Task: estimate the GGA-PBEsol result for C22H25Br2NO2S2Sn [P-1] (remark: doubtful: it includes the strain energy of another functional's geometry).
Answer: E<sub>form</sub> -0.1 eV per atom

Q: What does GGA-PBEsol give for V<sub>3</sub>Zn [Pm-3m] (magnetic ordering: ferromagnetic)?
A: The density of states within about 0.4 eV of the Fermi energy is 1.256 states/eV per atom, the spin polarisation near the Fermi level is -1.13 % and the maximum spin magnetic moment on a single atom is 0.144 μ_B.

Q: What does r²SCAN+D3(BJ) give for SnTeSe [P3m1]?
A: The density of states within about 0.4 eV of the Fermi energy is 0.246 states/eV per atom.

Task: estimate the rev-vdW-DF2 result for CrB-type YSi.
Answer: calculated band gap 0.0 eV
Measurements on YSi (Cmcm) find a band gap of 0 eV (metallic, no gap).

Q: What does rev-vdW-DF2 give for InPS [C2/m]?
A: The K<sub>0</sub> is 21 GPa.

Q: What does DD-RSH-CAM give for Nb2O5 [P-1] (at 12 GPa)?
A: The calculated band gap is 4.2 eV.
In the lab, Nb2O5 (phase not stated) at ambient pressure shows a band gap of 3.49 eV.

Task: estimate the HSE result for Mg8SeTe7 [Pmm2].
Answer: V/N 33 A^3/atom

Task: estimate the r²SCAN result for PbGe<sub>4</sub>SiN<sub>8</sub> [I-4].
Answer: elastic tensor component C<sub>13</sub> 151.5 GPa, elastic tensor component C<sub>33</sub> 260.5 GPa, elastic tensor component C<sub>44</sub> 114.3 GPa, Poisson's ratio (Voigt–Reuss–Hill average) 0.303, polycrystalline longitudinal sound velocity 6.900 km s⁻¹ and polycrystalline transverse sound velocity 3.666 km s⁻¹

Task: estimate the GGA-PBEsol result for Li<sub>2</sub>SnGeSe<sub>4</sub> [Cm].
Answer: V/N 23 A^3/atom

Task: estimate the GGA-PBEsol result for LaNiPd<sub>3</sub>In [R3m].
Answer: elastic tensor component C<sub>33</sub> 229.3 GPa, elastic tensor component C<sub>44</sub> 23.27 GPa, Poisson's ratio (Voigt–Reuss–Hill average) 0.377, polycrystalline longitudinal sound velocity 4.267 km s⁻¹, polycrystalline transverse sound velocity 1.896 km s⁻¹ and elastic-constant Debye temperature T<sub>D</sub> 245.6 K

Task: estimate the r²SCAN result for Mn<sub>3</sub>Pd<sub>4</sub>In [I4/mmm] (remark: not the ground state; doubtful: it includes the strain energy of another functional's geometry).
Answer: E<sub>form</sub> -0.5 eV per atom

Task: estimate the PET-MAD-S 1.6 (machine-learned potential) result for Sc<sub>3</sub>InGa<sub>2</sub>Al<sub>4</sub>P<sub>10</sub> [C2] (remark: without LO-TO splitting).
Answer: highest phonon wavenumber at q = 0 (without LO–TO splitting) 465 cm-1

Task: estimate the LDA result for Hf3Zr3GaBi2 [P-62m] (+4.5% biaxial strain in the (11-20) plane).
Answer: density of states within about 0.2 eV of the Fermi energy 0.357 states/eV per atom

Q: What does r²SCAN+D3(BJ) give for C<sub>6</sub>H<sub>4</sub>F<sub>4</sub>Br<sub>2</sub>P<sub>2</sub> [P-1]?
A: The electron band mass is 2.63 m_0.

Q: What does WC give for Bi<sub>2</sub>Ir<sub>2</sub>O<sub>7</sub> [Fd-3m] (ε<sub>biax</sub> = +0.75% in the (111) plane)?
A: The density of states within about 0.4 eV of the Fermi energy is 0.342 states/eV per atom, the energy difference ΔE with respect to the unstrained lattice is 1.318 meV per atom and the average in-plane stress (tensile positive) is 2.505 GPa.

Q: What does HISS give for RuCu<sub>3</sub>Al<sub>3</sub> [R3m]?
A: The density of states within about 0.2 eV of the Fermi energy is 0.331 states/eV per atom.

Q: What does HSE12 give for ZrCu<sub>4</sub>Ga [F-43m]?
A: The V/N is 14 A^3/atom.

Task: estimate the rSCAN result for SnHg3S4 [P-43m] (remark: doubtful).
Answer: electron band mass 0.31 m_0

Task: estimate the HISS result for YSc2ZnN [P4/mmm].
Answer: elastic tensor component C<sub>33</sub> 232.8 GPa, elastic tensor component C<sub>44</sub> 83.63 GPa, Poisson's ratio (Voigt–Reuss–Hill average) 0.188, polycrystalline longitudinal sound velocity 6.888 km s⁻¹, polycrystalline transverse sound velocity 4.269 km s⁻¹ and elastic-constant Debye temperature T<sub>D</sub> 530.2 K

Q: What does LDA give for Mo2VReS8 [Imm2] (remark: doubtful: it includes the strain energy of another functional's geometry)?
A: The E<sub>form</sub> is -1.0 eV per atom.

Task: estimate the M08-SO result for Mg2HgCdTe4 [P3m1] (on the lattice of Mg2HgZnTe4).
Answer: reflectivity R(λ = 589 nm) 17.39 %, index of refraction at 589 nm 2.430, k at 589 nm 0.000, index of refraction at 193 nm 2.759 and k at 193 nm 1.239

Task: estimate the GGA-PBEsol result for CrRuFe<sub>2</sub> [P4/mmm] (+0.8% [110] uniaxial strain) (remark: doubtful).
Answer: cell parameter a 3.562 Å, unit-cell parameter c 3.603 Å, calculated density 9.619 g/cm^3, average nearest-neighbor distance 2.508 Å, shortest bond length from Fe to its first coordination sphere 2.508 Å and first-shell Fe bond distance (max.) 2.533 Å

Task: estimate the PBEsol+SOC result for CsUAuTe<sub>3</sub> [Cmcm] (ε<sub>biax</sub> = +1.2% in the (010) plane).
Answer: net spin moment 0.3 Bohr magnetons per atom

Task: estimate the optPBE-vdW result for CoIr2Al4 [C2/m] (remark: doubtful: it includes the strain energy of another functional's geometry).
Answer: E<sub>form</sub> -0.4 eV per atom